Calculated properties

According to r²SCAN+rVV10, the reaction C3H7Si* → C3H7* + Si* at a full inhibitor layer of trichloro(propyl)silane (bound by Si(nPr)Cl3 → SiC3H7* + 3 Cl*; 2.0 per nm²) on Mo (110), bare (simulation cell cross-section 1.54 nm²) (remark: other bonds change too) has a qB(reacting Mo, TS) from Bader charge analysis of 0.20 e, a qB(reacting Si, TS) from Bader charge analysis of -0.02 e and a qB(reacting C, TS) from Bader charge analysis of -0.45 e. According to rev-vdW-DF2 with HSE06 band edges, B incorporated on the Ge sublattice (B_Ge) in Ge4Se3S [P-1, #2] (ordered alloy, 2i site 3-fold coordinated by Se, average bond length 2.55 Å, elemental reservoirs) (remark: not checked against measurements) has a formation energy with the Fermi level at midgap of 1.56 eV and a lowest-formation-energy charge state at midgap of 1 e. At the DFT-r2SCAN level, an O atom (bonded to 3 In and 1 Zn; 4.00 Å from the defect) at an O vacancy holding one H (charge -1; as H on metal; the missing O was bonded to 1 In, 1 Ga and 1 Zn; nearest metals Ga at 1.4 Å, In at 1.7 Å, Zn at 2.2 Å, Zn at 3.3 Å and In at 3.5 Å) in amorphous InGaZnO4 (remark: such values missed their lab check; a learned potential made the glass; metals trap two of the electrons, and in HSE06 such forms are almost never as stable as charge +1) shows an electric quadrupole coupling constant C_Q of the O-17 nucleus of 2.31 MHz and a quadrupole asymmetry parameter η of 0.29. At the transition-state theory on HSE06-D3(BJ)//r²SCAN+rVV10 level, HfI4 adsorbed on amorphous WO3 with an OH density of 4.1 nm⁻², as a model of native W oxide (simulation cell cross-section 1.46 nm²) (remark: not checked against measurements; one patch of a glass that a learned potential made) shows an Arrhenius parameter Ea of molecular desorption at 250 °C of 1.55 eV, a log10 of the first-order rate constant for molecular desorption in s⁻¹ at 150 °C of -0.7, a log10 of the first-order rate constant for molecular desorption in s⁻¹ at 250 °C of 2.9, a log10 of the first-order rate constant for molecular desorption in s⁻¹ at 350 °C of 5.2 and a log10 of the first-order rate constant for molecular desorption in s⁻¹ at 450 °C of 6.9. According to RPBE//rev-vdW-DF2, the conversion of adsorbed Al(C2H5)3Cl and adsorbed RuCl(CO)3 into adsorbed Al(C2H5)2Cl and adsorbed Ru(C2H5)Cl(CO)3 on Al-terminated RuAl(100) (remark: this method puts whole depositions too far uphill; a pose with a barely broken bond is lower) has a reaction energy with each species adsorbed separately of 0.33 eV. According to LAK on r²SCAN geometries, an O atom (bonded to 1 In and 3 Zn at 1.94 to 2.21 Å) in amorphous In-Zn mixed oxide with a molar In-to-Zn ratio of 1:5 (defect-free, melt-quenched sample 1) (remark: such values missed their lab check; a learned potential made the glass) has an electric quadrupole coupling constant C_Q of the O-17 nucleus of -2.28 MHz. At the vdW-DF2 level, TiCl4 on the (0001) surface of θ-TaN with a full NH layer in the positions of the next N (intact molecule, surface coverage 1.12 nm^-2) (remark: not checked against measurements; an idealized termination) shows an electronic adsorption energy ΔE_ads, exothermic negative of -0.83 eV. At the PBEsol at r²SCAN's lattice level, N incorporated on the O sublattice neighboring N incorporated on the O sublattice (N_O–N_O) in m-HfO2 (charge +4, at a 3-fold site of O, C1 symmetry, local vibrational mode: the only one, mainly a stretch of N-N) (remark: its lab check passed, but had no case like this) shows a harmonic wavenumber ν̃ of 2141 cm-1. According to optB88-vdW//rev-vdW-DF2, c-CH2CH2CH2CHCH2CH2CHCH/Ru(0001) (remark: the same calculation in rev-vdW-DF2 missed its lab check) has an E_f (vs. CH4(g), H2(g)) of 5.72 eV. At the r²SCAN+rVV10 level, the etch reaction CoO(s) + 2 HCOOH(g) → Co(HCOO)2(g) + H2O(g) of solid CoO [Fm-3m] shows an overall reaction energy per removed atom of 1.12 eV. According to harmonic transition-state theory on RPBE//rev-vdW-DF2, decomposition of adsorbed SiCl2(CH3)2 to adsorbed SiCl2CH3 and adsorbed CH3 on the W(110) surface (remark: a lower path, on which other bonds change too, may exist; the reactant is unbound in this method, so this means little) has a log10 of the forward rate constant in s⁻¹ at 200 °C of -0.1, a log10 of the forward rate constant in s⁻¹ at 300 °C of 1.9 and a log10 of the forward rate constant in s⁻¹ at 400 °C of 3.4. At the r²SCAN+rVV10 level, the etch step (*O)2SiF2 + ClF3(g) → (*O)SiF3 + *OClF2 (ClF3 breaking the Si-O back bond; once the site has reacted with 1 HF) on F-terminated α-cristobalite SiO2(101) (4.9 F nm⁻²) (supercell cross-section 1.63 nm²) shows an E_HOMO − E_vac of the slab before reaction of -9.26 eV and a slab LUMO energy vs. vacuum before the reaction step of -2.27 eV.